r2SCAN predicts that a (0001)-oriented film of Mn2Bi3 (approximately 9 Å thick, with Ti on the outermost Mn sites) (remark: doubtful) has a calculated electronic band gap of 0.00 eV. HISS gives the tetragonal Na2PdH4 (1 0 0) surface (I4/mmm) (film 13.1 angstroms in thickness) a calculated electronic band gap of 3.92 eV. HSE06 predicts that the hexagonal TaIrRh (10-10) surface (P6_3/mmc) (film 15.2 angstroms in thickness) has a calculated electronic band gap of 0.00 eV. PBEsol gives Co4IrAl5 (C2/m) a calculated electronic band gap of 0.00 eV. r2SCAN gives tetragonal Ge2C (I-4m2) a calculated electronic band gap of 0.00 eV. HSE06 predicts that orthorhombic Ni3Pt4In (Pmmm) has a calculated electronic band gap of 0.00 eV. HSE06 gives the tetragonal Ir3Co4Pt (1 1 0) surface (P4mm) (film 3.7 angstroms in thickness) a calculated electronic band gap of 0.00 eV. r²SCAN+SOC predicts that the tetragonal Y5CuGa4 (1 1 0) surface (P4/mmm) (film 9.8 angstroms in thickness) has a calculated electronic band gap of 0.00 eV. HSE06+D3(BJ) gives monoclinic La2SeSTe4 (Pm) a calculated electronic band gap of 0.00 eV. HISS gives a (100)-oriented film of Mg2LaZn2 (≈9-Å-thick layer, indices in the ordered crystal's lattice basis) a calculated electronic band gap of 0.00 eV. HSE06 gives the monoclinic CrIrNi (0 1 0) surface (P2_1/m) (film 4.2 angstroms in thickness) a calculated electronic band gap of 0.00 eV. r²SCAN+SOC gives the orthorhombic TaW2Mo (0 1 0) surface (Imm2) (film 6.7 angstroms in thickness) a calculated electronic band gap of 0.00 eV.